| formula | symmetry | theory | ε$_{1}$ at 633 nm | imaginary part of the dielectric constant at a wavelength of 633 nm |
|---|---|---|---|---|
| tetragonal Sn$_{2}$AlNb$_{5}$ | I4/mcm, no. 140 | r²SCAN | 2.2 | 23 |
| orthorhombic Zn$_{5}$Ir$_{6}$Hf | Cmmm, no. 65 | r²SCAN | 2.4 | 15 |
| monoclinic ordered AgGa$_{0.25}$Al$_{0.75}$ | C2/m, no. 12 | r²SCAN | -17 | 18 |
| orthorhombic AgMg$_{4}$Sr | Pmma, no. 51 | r²SCAN | -16 | 18 |